Computed values

formula & space group & functional & shear modulus [GPa] & Young's modulus [GPa] & Poisson ratio & density [g/cm³] & hydrostatic bulk modulus [GPa] & universal anisotropy index & experimental value \\
\hline
YPd4 & I4/m & DFT-r2SCAN & 40.0 & 109 & 0.37 & 10.1 & 139 & 1.3 & - \\
Ca2CoWO6 (calcium cobalt tungsten oxide) & C2/m & r2SCAN+U & 64.9 & 171 & 0.32 & 5.92 & 152 & 0.22 & - \\
Mn3Ti3Sn2O16 & Cm & r2SCAN+U & 65.9 & 171 & 0.29 & 4.83 & 136 & 0.49 & - \\
V-Mo-Ni compound V5Mo4Ni & P4/mmm & DFT-r2SCAN & 67.2 & 183 & 0.36 & 8.33 & 225 & 0.97 & - \\
ZrTi2In & P4/mmm & DFT-r2SCAN & 30.4 & 82.6 & 0.36 & 6.32 & 96.4 & 17 & - \\
Zr2Fe3Ge (zirconium iron germanide) & P6_3/mmc & DFT-r2SCAN & 90.3 & 222 & 0.23 & 7.75 & 135 & 0.25 & - \\
Ti-Rh-Pd-Zn compound TiRhPdZn & I-4m2 & DFT-r2SCAN & 76.0 & 201 & 0.32 & 9.43 & 192 & 0.94 & - \\
YCu2P2 & P-3m1 & DFT-r2SCAN & 46.9 & 123 & 0.31 & 5.49 & 111 & 0.66 & - \\
Mn-Pt compound MnPt5 & Cmmm & DFT-r2SCAN & 84.9 & 228 & 0.34 & 18.9 & 239 & 0.56 & - \\
GdPt2Si2 (gadolinium platinum silicide) & P4/nmm & DFT-r2SCAN & 45.7 & 126 & 0.37 & 11.6 & 163 & 2.5 & - \\
Rb6Te2O9 & C2/c & DFT-r2SCAN & 12.2 & 32.3 & 0.32 & 4.28 & 30.3 & 1.2 & - \\
Tb-Pd-Sn compound TbPdSn & Pnma & DFT-r2SCAN & 41.0 & 108 & 0.32 & 9.62 & 99.2 & 0.28 & - \\
C20H30Cl2O2P2Pt & P-1 & r2SCAN+rVV10 & 5.2 & 13.4 & 0.29 & 1.94 & 9.9 & 3.0 & - \\
La2Pd5Ge2 (lanthanum palladium germanide) & P4/mmm & DFT-r2SCAN & 36.0 & 97.4 & 0.35 & 9.21 & 111 & 0.41 & - \\
Ti-Ta-W compound TiTaW4 & Cmmm & DFT-r2SCAN & 98.3 & 261 & 0.33 & 16.5 & 252 & 0.14 & - \\
Sc-Rh-In compound ScRhIn2 & I4/mmm & DFT-r2SCAN & 41.3 & 107 & 0.30 & 7.96 & 88.4 & 0.43 & - \\
ZrO2 & Pca21 & DFT-r2SCAN & 107 & 273 & 0.28 & 5.99 & 205 & 0.20 & ZrO2 (ZrO2 type, 7-coordinated, P21/c): bulk modulus 210 GPa; ZrO2 (monoclinic, P21/c): shear modulus 97 GPa (polycrystal, extrapolated to zero porosity); ZrO2 (phase not stated): Young's modulus 200 GPa (structural ceramic), Poisson's ratio 0.31 (298 K), density 5.68 g/cm³ (powder, 298 K) \\
Mg-Ti-Pd-Bi compound MgTiPd2Bi2 & I-42d & DFT-r2SCAN & 35.0 & 93.7 & 0.34 & 9.00 & 95.6 & 0.18 & - \\
La2Ru2Ge (lanthanum ruthenium germanide) & C2/c & DFT-r2SCAN & 21.4 & 59.6 & 0.40 & 8.39 & 90.3 & 1.6 & - \\
Sc-Mg-Zr-Rh compound Sc2MgZrRh4 & R-3m & DFT-r2SCAN & 64.8 & 170 & 0.31 & 7.81 & 152 & 0.01 & - \\
CaLaN4 (calcium lanthanum nitride) & C2 & DFT-r2SCAN & 35.4 & 93.0 & 0.31 & 4.67 & 82.3 & 1.4 & - \\
AgPdO3 (silver palladium oxide) & Cmmm & DFT-r2SCAN & 45.9 & 127 & 0.38 & 7.40 & 176 & 3.3 & - \\
PrCoGe3 & I4mm & DFT-r2SCAN & 57.6 & 146 & 0.27 & 7.58 & 105 & 0.04 & - \\
Ti3V2Si3 (titanium vanadium silicide) & P6_3/mcm & DFT-r2SCAN & 109 & 267 & 0.22 & 4.79 & 161 & 0.27 & - \\
Cu6TiNbSe8 (copper titanium niobium selenide) & P-42m & DFT-r2SCAN & 19.4 & 49.0 & 0.26 & 5.30 & 34.5 & 0.54 & - \\
Sc-Pt-Cu-In compound Sc3Pt2CuIn3 & P-62m & DFT-r2SCAN & 55.4 & 143 & 0.29 & 9.15 & 112 & 0.46 & - \\
Hf2ZrSb (hafnium zirconium antimonide) & Cmcm & DFT-r2SCAN & 34.6 & 94.1 & 0.36 & 10.5 & 112 & 2.7 & - \\
Mg-Cu-Zn compound Mg2CuZn & Cmcm & DFT-r2SCAN & 39.8 & 99.7 & 0.25 & 4.46 & 67.5 & 0.67 & - \\
Zr6CON & P4_2nm & DFT-r2SCAN & 60.9 & 163 & 0.34 & 6.63 & 173 & 13 & - \\
Hf-Mn-Ga compound HfMn2Ga4 & I4/mmm & DFT-r2SCAN & 65.3 & 161 & 0.23 & 8.79 & 98.4 & 0.53 & - \\
La3Ga2 & C2/c & DFT-r2SCAN & 21.9 & 57.2 & 0.31 & 6.54 & 48.7 & 1.2 & - \\
La-Cu-Ga-Al compound LaCuGa2Al & I-4m2 & DFT-r2SCAN & 54.8 & 136 & 0.24 & 6.40 & 87.8 & 0.15 & - \\